Calculated properties

Formula	Space group	Theory	Surface energy [J/m²]	Work function [eV]
La$_{2}$Al$_{3}$SiH$_{2}$	#44	r2SCAN, for its lowest face	0.84	3.86